NiMn2Ti3(PO4)6 (R3), at 600 K
functional: r2SCAN+U
phonon frequency at which cumulative κ_lat reaches 50% of the total: 45 cm⁻¹
phonon frequency at which cumulative κ_lat reaches 90% of the total: 211 cm⁻¹

Ca6ZrSe8 (Fm-3m), at 300 K
functional: r2SCAN+rVV10
phonon frequency at which cumulative κ_lat reaches 50% of the total: 56 cm⁻¹
phonon frequency at which cumulative κ_lat reaches 90% of the total: 145 cm⁻¹

monoclinic Mn5O8 (C2/m, #12), temperature: 300 K
functional: r2SCAN+U
phonon frequency at which cumulative κ_lat reaches 50% of the total: 86 cm⁻¹
phonon frequency at which cumulative κ_lat reaches 90% of the total: 230 cm⁻¹

monoclinic Gd3Y13O24 (C2, #5), temperature: 600 K
functional: r2SCAN
phonon frequency at which cumulative κ_lat reaches 50% of the total: 57 cm⁻¹
phonon frequency at which cumulative κ_lat reaches 90% of the total: 110 cm⁻¹

triclinic BaV2O2F8 (P-1, #2), temperature: 600 K
functional: r2SCAN+rVV10
phonon frequency at which cumulative κ_lat reaches 50% of the total: 50 cm⁻¹
phonon frequency at which cumulative κ_lat reaches 90% of the total: 630 cm⁻¹

tetragonal Mo5Si3, temperature: 300 K
functional: r2SCAN
phonon frequency at which cumulative κ_lat reaches 50% of the total: 85 cm⁻¹
phonon frequency at which cumulative κ_lat reaches 90% of the total: 192 cm⁻¹

wurtzite-stannite Cu2HgSiSe4, temperature: 300 K
functional: r2SCAN
phonon frequency at which cumulative κ_lat reaches 50% of the total: 22 cm⁻¹
phonon frequency at which cumulative κ_lat reaches 90% of the total: 71 cm⁻¹

orthorhombic ordered Sr0.75Ca0.25Se (Cmmm, #65), temperature: 600 K
functional: r2SCAN+rVV10
phonon frequency at which cumulative κ_lat reaches 50% of the total: 59 cm⁻¹
phonon frequency at which cumulative κ_lat reaches 90% of the total: 112 cm⁻¹

orthorhombic MgPt3O6 (Cmmm, #65), temperature: 300 K
functional: r2SCAN
phonon frequency at which cumulative κ_lat reaches 50% of the total: 76 cm⁻¹
phonon frequency at which cumulative κ_lat reaches 90% of the total: 177 cm⁻¹

cubic Ca6Al7O16 (I-43d, #220), temperature: 300 K
functional: r2SCAN
phonon frequency at which cumulative κ_lat reaches 50% of the total: 61 cm⁻¹
phonon frequency at which cumulative κ_lat reaches 90% of the total: 107 cm⁻¹

orthorhombic Zn2PtO4 (Imma, #74), temperature: 600 K
functional: r2SCAN
phonon frequency at which cumulative κ_lat reaches 50% of the total: 54 cm⁻¹
phonon frequency at which cumulative κ_lat reaches 90% of the total: 160 cm⁻¹

ε-TaN (P-62m, #189), temperature: 300 K
functional: r2SCAN
phonon frequency at which cumulative κ_lat reaches 50% of the total: 153 cm⁻¹
phonon frequency at which cumulative κ_lat reaches 90% of the total: 200 cm⁻¹

tetragonal Ta5Ge3 (I4/mcm, #140), temperature: 600 K
functional: r2SCAN
phonon frequency at which cumulative κ_lat reaches 50% of the total: 62 cm⁻¹
phonon frequency at which cumulative κ_lat reaches 90% of the total: 122 cm⁻¹

langasite-type Sr3Ga3TaSi2O14, temperature: 300 K
functional: r2SCAN
phonon frequency at which cumulative κ_lat reaches 50% of the total: 52 cm⁻¹
phonon frequency at which cumulative κ_lat reaches 90% of the total: 227 cm⁻¹

rhombohedral AgFe(CO3)2 (R-3, #148), temperature: 300 K
functional: r2SCAN+U
phonon frequency at which cumulative κ_lat reaches 50% of the total: 57 cm⁻¹
phonon frequency at which cumulative κ_lat reaches 90% of the total: 192 cm⁻¹

rhombohedral PtSn3S8 (R-3m, #166), temperature: 300 K
functional: r2SCAN+rVV10
phonon frequency at which cumulative κ_lat reaches 50% of the total: 54 cm⁻¹
phonon frequency at which cumulative κ_lat reaches 90% of the total: 116 cm⁻¹

rhombohedral BaPtF (R-3m, #166), temperature: 600 K
functional: r2SCAN
phonon frequency at which cumulative κ_lat reaches 50% of the total: 46 cm⁻¹
phonon frequency at which cumulative κ_lat reaches 90% of the total: 93 cm⁻¹

MgCrO4 (Cmcm), at 300 K
functional: r2SCAN
phonon frequency at which cumulative κ_lat reaches 50% of the total: 100 cm⁻¹
phonon frequency at which cumulative κ_lat reaches 90% of the total: 237 cm⁻¹

orthorhombic Cs2LiMnO4 (Cmc21, #36), temperature: 300 K
functional: r2SCAN+U
phonon frequency at which cumulative κ_lat reaches 50% of the total: 33 cm⁻¹
phonon frequency at which cumulative κ_lat reaches 90% of the total: 152 cm⁻¹

α-ZnP2O6, temperature: 600 K
functional: r2SCAN
phonon frequency at which cumulative κ_lat reaches 50% of the total: 119 cm⁻¹
phonon frequency at which cumulative κ_lat reaches 90% of the total: 942 cm⁻¹

Sr2GeSe4 (Ama2), at 300 K
functional: r2SCAN+rVV10
phonon frequency at which cumulative κ_lat reaches 50% of the total: 34 cm⁻¹
phonon frequency at which cumulative κ_lat reaches 90% of the total: 133 cm⁻¹

orthorhombic CsCeCuS3 (Cmcm, #63), temperature: 600 K
functional: r2SCAN+rVV10
phonon frequency at which cumulative κ_lat reaches 50% of the total: 48 cm⁻¹
phonon frequency at which cumulative κ_lat reaches 90% of the total: 137 cm⁻¹

hexagonal CaP (P-62m, #189), temperature: 600 K
functional: r2SCAN
phonon frequency at which cumulative κ_lat reaches 50% of the total: 96 cm⁻¹
phonon frequency at which cumulative κ_lat reaches 90% of the total: 192 cm⁻¹

monoclinic ScOF (P21/c, #14), temperature: 300 K
functional: r2SCAN
phonon frequency at which cumulative κ_lat reaches 50% of the total: 103 cm⁻¹
phonon frequency at which cumulative κ_lat reaches 90% of the total: 317 cm⁻¹

Cu2CoSiS4 (I-42m), at 600 K
functional: r2SCAN
phonon frequency at which cumulative κ_lat reaches 50% of the total: 44 cm⁻¹
phonon frequency at which cumulative κ_lat reaches 90% of the total: 81 cm⁻¹

triclinic BaGa2GeSe6 (P1, #1), temperature: 600 K
functional: r2SCAN+rVV10
phonon frequency at which cumulative κ_lat reaches 50% of the total: 28 cm⁻¹
phonon frequency at which cumulative κ_lat reaches 90% of the total: 110 cm⁻¹

monoclinic Sr3In2As4 (C2/c, #15), temperature: 600 K
functional: r2SCAN+rVV10
phonon frequency at which cumulative κ_lat reaches 50% of the total: 32 cm⁻¹
phonon frequency at which cumulative κ_lat reaches 90% of the total: 119 cm⁻¹

monoclinic Ag2Mn2AlS6 (C2/m, #12), temperature: 300 K
functional: r2SCAN
phonon frequency at which cumulative κ_lat reaches 50% of the total: 126 cm⁻¹
phonon frequency at which cumulative κ_lat reaches 90% of the total: 251 cm⁻¹

trigonal SrMgNiF6 (P-31c, #163), temperature: 300 K
functional: r2SCAN+U
phonon frequency at which cumulative κ_lat reaches 50% of the total: 58 cm⁻¹
phonon frequency at which cumulative κ_lat reaches 90% of the total: 141 cm⁻¹

Ag2MgF8 (P21/c), at 300 K
functional: r2SCAN
phonon frequency at which cumulative κ_lat reaches 50% of the total: 44 cm⁻¹
phonon frequency at which cumulative κ_lat reaches 90% of the total: 157 cm⁻¹

tetragonal ErZnAsO (P4/nmm, #129), temperature: 600 K
functional: r2SCAN
phonon frequency at which cumulative κ_lat reaches 50% of the total: 61 cm⁻¹
phonon frequency at which cumulative κ_lat reaches 90% of the total: 411 cm⁻¹

monoclinic Ti3V2O9 (C2/c, #15), temperature: 300 K
functional: r2SCAN+U
phonon frequency at which cumulative κ_lat reaches 50% of the total: 86 cm⁻¹
phonon frequency at which cumulative κ_lat reaches 90% of the total: 230 cm⁻¹